Calculated properties

gaseous WCl5(NEt2), name: pentachloro(diethylamido)tungsten / B2GP-PLYP-D3(BJ)//ωB97X-D3(BJ) (remark: not checked against measurements; the ion is at best metastable) / adiabatic ionization potential: 8.70 eV